First-principles data

Within r²SCAN, Br substituting for S (site 1 of 2) in a sheet of Zr3S5Te (1 in 20) is found to have a length of lattice vector a of 6.482 angstrom, a thickness t measured between outermost atomic centres of 3.595 angstrom, a doped-site bond distance d_avg, averaged over the 3 nearest neighbours of 2.878 angstrom and a ΔA_atom/A_atom of -0.185 %.